At the DFT-PBEsol level, Sc2InN3 in P-3m1 (-1% biaxial strain in the (10-10) plane) (remark: without LO-TO splitting) shows a highest phonon wavenumber at q = 0 (without LO–TO splitting) of 639 cm^-1.